DFT results

HSE06-D3(BJ)//r2SCAN+rVV10 with a CCSD(T) cluster correction gives the etch step (*O)3SiF + H2O(g) + H2O(g) → (*O)2SiF(OH) + *OH + H2O(g) (H2O breaking the Si-O back bond, with a second H2O as the proton's relay) on α-cristobalite SiO2(101) with 4.9 single silanols per nm² (1.63 nm² cell) (remark: not checked against measurements) an E_coads (both molecules before reaction, negative when bound) of -1.09 eV, a net energy change from isolated reactants to isolated products of 0.42 eV and a ΔE (separated reactants → adsorbed products) of 0.03 eV.
RPBE//r2SCAN+rVV10 predicts that the etch step (*Si)SiF3 + HF(g) + HF(g) → *SiH + HF(g) + SiF4(g) (HF breaking the last Si-Si back bond, with a second HF as the proton's relay; once the site has reacted with 2 HF) on (111) surface of silicon with one H atop every top-layer Si atom (1.15 nm² slab cell) (remark: not checked against measurements) has an E_coads of both molecules before reaction (negative if bound) of -0.26 eV, an energy of reaction between the separated reactants and the separated products of -1.99 eV, a ΔE_rxn (separated reactants → adsorbed products, before desorption) of -1.76 eV and an energy change on desorption of both gaseous products of -0.23 eV.